First-principles data

## BaGaAlSe₄ [P4/nbm, #125]
r²SCAN+rVV10 results
E_hull: 6 meV per atom
E_coh: 4.22 eV atom⁻¹
D_calc: 4.56 g/cm³

## Ba₅Au₂O₈ [I4/mmm, #139]
r2SCAN results
E_hull: 0.0 meV per atom
E_coh: 4.77 eV atom⁻¹
D_calc: 7.63 g/cm³
heat of formation with spin-orbit effects included: -2.135 eV atom⁻¹

## SrCo₆O₁₁ [P6₃/mmc, #194]
r²SCAN+U results
E_hull: 40 meV per atom
D_calc: 5.94 g/cm³

## cesium tetrabromocadmate [Pnma, #62]
r²SCAN+rVV10 results
E_hull: 23 meV per atom
E_coh: 2.89 eV atom⁻¹
D_calc: 4.21 g/cm³

## enstatite (magnesium metasilicate)
r2SCAN results
E_hull: 0.0 meV per atom
E_coh: 6.05 eV atom⁻¹
D_calc: 3.21 g/cm³
expt.: density 3.19 g/cm³ (enstatite, initial density before shock)

## YbCrTeO₆ [P-31c, #163]
r²SCAN+U results
E_hull: 0.0 meV per atom
D_calc: 6.89 g/cm³
heat of formation with spin-orbit effects included: -2.282 eV atom⁻¹

## InSiTe [R-3m, #166]
r²SCAN+rVV10 results
E_hull: 100 meV per atom
E_coh: 3.52 eV atom⁻¹
D_calc: 5.02 g/cm³
heat of formation with spin-orbit effects included: -0.190 eV atom⁻¹

## MgZnSe₂ [R3m, #160]
r²SCAN+rVV10 results
E_hull: 32 meV per atom
E_coh: 3.34 eV atom⁻¹
D_calc: 4.25 g/cm³